First-principles data

La₂YbNiPt₂Pb₃ (Amm2)
functional: r²SCAN
Fermi-level DOS including spin-orbit effects: 1.00 per eV per atom

NiS (101̄1) (R3m) on top of Nb₂O₅ (100) (C2/c)
functional: r²SCAN+rVV10
interfacial dipole shift: 0.09 eV

Ba3Te2O9 (P63/mmc), Y on Ba's site, site 4f at 1/3 2/3 0.56, in the growth that favours it most
functional: r²SCAN with HSE06 band edges
formation energy (E_F = E_g/2): 1.99 eV

Zr₂Cr₃Ru (Cmcm)
functional: r²SCAN + spin-orbit coupling
zirconium orbital moment m_orb for S ∥ c: -0.008 μ_B
μ_orb of Zr (spins ∥ a): -0.009 μ_B